{"formula": "α-SnS", "case": "2D sheet, 5L", "lab value": "SnS (Pnma): electron affinity 3.65 eV (single crystal, 300 K, XPS and IPES)", "xc": "HSE06@PBE", "electron affinity [eV]": 3.33}
{"formula": "LiGaAsI(11-20) surface", "sg": "R3m", "case": "thickness t = 10.4 Å", "xc": "PBE+D3", "electron affinity [eV]": 3.98}
{"formula": "NbP(110) surface", "sg": "I4₁md", "case": "thickness t = 8.2 Å", "xc": "PBE", "electron affinity [eV]": 3.91}
{"formula": "HfSSe", "sg": "C2/m", "case": "2D sheet, 2L", "xc": "HSE06@PBE", "electron affinity [eV]": 4.84}
{"formula": "HfZrS4", "sg": "C2/m", "case": "sheet, 1 layer", "xc": "HSE06@PBE", "electron affinity [eV]": 4.74}
{"formula": "Sb2Se2Te", "sg": "R-3m", "case": "sheet, 1 layer", "xc": "r2SCAN+D4", "electron affinity [eV]": 4.59}
{"formula": "GeBiSbTe₄", "sg": "R3m", "case": "2D sheet, 2L", "xc": "r2SCAN+rVV10", "remark": "doubtful", "electron affinity [eV]": 4.26}
{"formula": "In₃Al₂As₂Sb₃(100) surface", "sg": "Imm2", "case": "thickness t = 6.7 Å", "xc": "PBE+D3(BJ)", "electron affinity [eV]": 4.63}